According to transition-state theory on HSE06-D3(BJ)//r2SCAN+rVV10 with a ωB97M-V cluster correction, the etch step (*O)2Si(CH3)2 + HF(g) + NH3(g) → (*O)2SiF(CH3) + CH4(g) + NH3(g) (HF replacing CH3, with NH3 as the proton's relay) on amorphous SiO2 with 4.1 Si-CH3 per nm² (at the Si that starts bonded to O at 1.64, O at 1.65, C at 1.84 and C at 1.85 Å, whose 1.84 Å bond breaks, 1.45 nm² cell) (remark: r2SCAN+rVV10 missed its lab check on barriers; a higher saddle may lie on the way; may include the release of crowding strain; one patch of a glass that a learned potential made; one site of one small amorphous model) has a log10 of the rate constant of crossing the barrier in s⁻¹ (from the adsorbed state, 25 °C) of -16.0, a log10 of the rate constant of crossing the barrier in s⁻¹ (from the adsorbed state, 250 °C) of -4.3 and a log10 of the rate constant of crossing the barrier in s⁻¹ (from the adsorbed state, 600 °C) of 1.9.
According to transition-state theory on HSE06-D3(BJ)//r2SCAN+rVV10 with a ωB97M-V cluster correction, the etch step (*Ge)3Ge(OH) + H2O(g) + NH3(g) → (*Ge)2Ge(OH)2 + *GeH + NH3(g) (H2O breaking the Ge-Ge back bond, with NH3 as the proton's relay) on Ge(111) with a monolayer of H (one on each outermost Ge atom) (A_cell = 1.25 nm²) (remark: r2SCAN+rVV10 missed its lab check on barriers) has a log10 of the rate constant of crossing the barrier in s⁻¹ (from the adsorbed state, 25 °C) of -32.0, a log10 of the rate constant of crossing the barrier in s⁻¹ (from the adsorbed state, 250 °C) of -13.5 and a log10 of the rate constant of crossing the barrier in s⁻¹ (from the adsorbed state, 600 °C) of -3.5.
At the transition-state theory on HSE06-D3(BJ)//r2SCAN+rVV10 level, the reaction GeH3CH3(g) → GeH2CH3* + H* (dissociative adsorption) at neighbouring atoms of two dimers in one row (bare Si and bare Si) on otherwise H-covered Si(001) with a (2×1) reconstruction (in-plane supercell area 2.36 nm²) (remark: r2SCAN+rVV10 missed its lab check on barriers) shows a log10 of the rate constant of crossing the barrier in s⁻¹ (from the adsorbed state, 800 °C) of 11.5 and a log10 of the rate constant of crossing the barrier in s⁻¹ (from the adsorbed state, 1000 °C) of 11.6.
At the transition-state theory on rev-vdW-DF2//r2SCAN+rVV10 level, the reaction N-H* + SiH3(NsBu2) → N-SiH3* + HNsBu2 (first ligand exchange; NsBu2 = di-sec-butylamido) on β-Si3N4(0001) with NH2 at 6.0 × 10¹⁴ cm⁻² and NH at 6.0 × 10¹⁴ cm⁻² (A_cell = 1.50 nm²) (remark: r2SCAN+rVV10 missed its lab check on barriers) shows a log10 of the rate constant of crossing the barrier in s⁻¹ (from the adsorbed state, 100 °C) of -3.9, a log10 of the rate constant of crossing the barrier in s⁻¹ (from the adsorbed state, 200 °C) of -0.5, a log10 of the rate constant of crossing the barrier in s⁻¹ (from the adsorbed state, 300 °C) of 1.8 and a log10 of the rate constant of crossing the barrier in s⁻¹ (from the adsorbed state, 400 °C) of 3.3.
At the transition-state theory on r2SCAN+rVV10 level, the reaction F* + H* → HF(g) (recombinative desorption) at facing atoms of two dimer rows (Si-F and Ge-H) on otherwise clean Si(001)-2×1 (2.36 nm² cell) (remark: this method missed its lab check on barriers; a bare dimer is flat rather than buckled in some state; a spin crossing wasn't calculated; a state with two lone dangling bonds may have a lower, spin-polarized form) shows a log10 of the rate constant of crossing the barrier in s⁻¹ (400 °C) of -8.5, a log10 of the rate constant of crossing the barrier in s⁻¹ (600 °C) of -3.5, a log10 of the rate constant of crossing the barrier in s⁻¹ (800 °C) of -0.3 and a log10 of the rate constant of crossing the barrier in s⁻¹ (1000 °C) of 1.9.
According to transition-state theory on r2SCAN+rVV10, the reaction H2O(g) + H* → OH* + H2(g) (exchange with a surface group; the molecule's H atom bonds to the surface group's H atom, and the rest of the molecule stays on the surface) at a surface In atom on H-covered InN(0001) (H on three top atoms in four, 1.30 nm² cell) (remark: not checked against measurements) has a log10 of the rate constant of crossing the barrier in s⁻¹ (from the adsorbed state, 400 °C) of 8.3, a log10 of the rate constant of crossing the barrier in s⁻¹ (from the adsorbed state, 550 °C) of 9.2 and a log10 of the rate constant of crossing the barrier in s⁻¹ (from the adsorbed state, 700 °C) of 9.8.